triclinic Bi₃Sb₃Se₄Te₅ (space group P1, no. 1), point defect Bi(Te)× (next to 1 Bi and 2 Sb), cell size N_atoms = 30
functional: r2SCAN+D3(BJ)
mean outward shift of the defect site's first shell of neighbours: -0.146 Å
largest shift of a host atom: 0.288 Å